First-principles data

LDA predicts that a 2D sheet of PbPTe$_{3}$ in R$\bar{3}$ (2 layers thick) has a cleavage energy of 0.22 J/m^2.

PBE+D3(BJ) predicts that a 2D sheet of Bi$_{2}$Te$_{2}$Se in R$\bar{3}$m (2 layers thick) has a cleavage energy of 0.44 J/m^2.

PBE+D3(BJ) predicts that a 2D sheet of CdCl2-type CdBr$_{2}$ (3 layers thick) has a cleavage energy of 0.21 J/m^2.

PET-OMat-S+D3(BJ) (machine-learned potential) gives a 2D sheet of TiPBr in P3m1 (thickness 1 layer) a cleavage energy of 0.47 J/m^2.

PET-OMat-S+D3(BJ) (machine-learned potential) gives a 2D sheet of SnO in Pmn2$_{1}$ (4 layers thick) a cleavage energy of 0.43 J/m^2.

PBE+D3(BJ) predicts that a 2D sheet of TiSnSSe$_{3}$ in Cm (thickness 1 layer) has a cleavage energy of 0.38 J/m^2.

r²SCAN+rVV10 predicts that a 2D sheet of HSnPO$_{3}$ in Cc (thickness 1 layer) has a cleavage energy of 0.35 J/m^2.

PBE+D3(BJ) gives a 2D sheet of CdI2-type HfSe$_{2}$ (3 layers thick) a cleavage energy of 0.47 J/m^2.

LDA gives a 2D sheet of graphite (C) in P6$_{3}$/mmc (3 layers thick) (remark: doubtful) a cleavage energy of 0.10 J/m^2.

PBE+D3(BJ) predicts that a sheet of In2TeSe in R3m (2 layers) has a cleavage energy of 0.33 J/m^2.

optB88-vdW gives a 2D sheet of Ti$_{2}$CO$_{2}$ in I$\bar{4}$m2 (3 layers thick) a cleavage energy of 0.56 J/m^2.

PBE+D3(BJ) predicts that a 2D sheet of WSSe in P$\bar{3}$m1 (3 layers thick) has a cleavage energy of 0.60 J/m^2.